Calculated properties

diffusive transport of palladium along the Ir(111)/TiN(111) coincidence interface (TiN terminated by Ti), periodic interface cell with 16:13 surface cells, 13.9° between the lattices, TiN strain 0.8% × 0.8% | RPBE (remark: the same calculation in r2SCAN missed its lab check; an idealized interface) | ΔE$_{sub}$ of Pd relative to the most stable Pd state there 0.00 eV
bulk diffusion of Pd in Cu | RPBE (remark: the same calculation in r2SCAN missed its lab check) | ΔE$_{sub}$ of Pd relative to the most stable Pd state there 0.00 eV | energy of substitutional Pd paired with an Cu-site vacancy, relative to the lowest-energy Pd state there 0.98 eV
Pd diffusion along the Σ5(310)[001] STGB in fcc Rh | RPBE (remark: the same calculation in r2SCAN missed its lab check) | ΔE$_{sub}$ of Pd relative to the most stable Pd state there 0.00 eV | energy of substitutional Pd paired with an Rh-site vacancy, relative to the lowest-energy Pd state there 1.16 eV | E(Pd interstitial or interstitialcy) − E(most stable Pd state there) 0.98 eV